Task: estimate the r2SCAN meta-GGA result for Y3Si5 on Si(001), with segregated Zn.
Answer: interfacial energy γ 0.97 J/m²

Task: estimate the r2SCAN+rVV10 with HSE06 band edges result for Fm-3m RbBr(110) on I4/mmm Dy2O2Te(103) (remark: 4f levels left out).
Answer: valence band offset Ev(film) − Ev(substrate) -2.77 eV and conduction band offset Ec(film) − Ec(substrate) 0.93 eV

Q: What does r2SCAN+rVV10 with HSE06 band edges give for orthorhombic YF3 (010) on top of cubic La2Hf2O7 (110)?
A: The valence band offset Ev(film) − Ev(substrate) is -3.37 eV and the conduction band offset Ec(film) − Ec(substrate) is 1.04 eV.

Q: What does r2SCAN+rVV10 with HSE06 band edges give for trigonal CaMg2Sb2 (0001) on top of trigonal CaMg2N2 (0001)?
A: The valence band offset Ev(film) − Ev(substrate) is 0.94 eV and the conduction band offset Ec(film) − Ec(substrate) is -1.19 eV.